First-principles data

PET-MAD-S 1.6 (machine-learned potential) gives Rb2Te5 (C2/m) a volume of 40.0 Å³/atom.
PET-OMAD-S (machine-learned potential) predicts that Ag₇Sn intermetallic (#69) has a volume of 17.3 Å³/atom.